Within r2SCAN+rVV10, ordered Mg0.75Hg0.25Te in Pm, no. 6 (constrained to the Cd3HgTe4 lattice) is found to have a calculated energy gap of 1.44 eV.